First-principles data

Compound	Symmetry	Case	Functional	Result
ordered Ga1.5In0.5S3	R3	-	WC	electron effective mass m* 0.07 m_0
CsPbSb	R3m	-	PET-OMat-S (machine-learned potential)	G_H 7.59 GPa; Hill Young's modulus E_H 19.85 GPa; second-order elastic constant C11 30.90 GPa; second-order elastic constant C12 17.58 GPa; second-order elastic constant C13 9.69 GPa; second-order elastic constant C33 23.60 GPa
tantalum(III) nitride	I4_1md	+2.4% biaxial strain in the (001) plane	hybrid DFT (HSE06)	calculated smallest direct gap 1.195 eV
CaCsH4Rb	I4mm	-	PET-OMAD-S (machine-learned potential)	V/N 21.4 Å³/atom